Computed values

We ran transition-state theory on RPBE//r2SCAN+rVV10 on the etch step (*O)Si(OH)3 + H2O(g) → *OH + Si(OH)4(g) (H2O breaking the last Si-O back bond, with a neighbouring group of the surface as the proton's relay; once the site has reacted with 2 H2O) on α-quartz SiO₂(10-10) surface with 7.6 vicinal Si-OH groups per nm² (A_cell = 1.31 nm²) (remark: r2SCAN+rVV10 missed its lab check on barriers) and found that its log10 of the reaction rate per free site in s⁻¹ from the gas phase at 1 Torr and 25 °C is -27.0, its log10 of the reaction rate per free site in s⁻¹ from the gas phase at 1 Torr and 250 °C is -14.9, its log10 of the reaction rate per free site in s⁻¹ from the gas phase at 1 Torr and 600 °C is -8.4, its log10 of the elementary-step rate constant in s⁻¹ from the adsorbed state at T = 25 °C is -20.6, its log10 of the elementary-step rate constant in s⁻¹ from the adsorbed state at T = 250 °C is -6.4 and its log10 of the elementary-step rate constant in s⁻¹ from the adsorbed state at T = 600 °C is 1.1.
When the etch step (*Ge)SiH3 + HF(g) → *GeH + SiH3F(g) (HF breaking the last Si-Ge back bond) on H-Ge(111) surface with each top Ge atom singly terminated (A_cell = 1.25 nm²) is calculated with transition-state theory on r2SCAN+rVV10 (remark: this method missed its lab check on barriers), the log10 of the reaction rate per free site in s⁻¹ from the gas phase at 1 Torr and 25 °C is -17.9, the log10 of the reaction rate per free site in s⁻¹ from the gas phase at 1 Torr and 250 °C is -9.2, the log10 of the reaction rate per free site in s⁻¹ from the gas phase at 1 Torr and 600 °C is -4.4 and the log10 of the elementary-step rate constant in s⁻¹ from the adsorbed state at T = 25 °C is -10.6.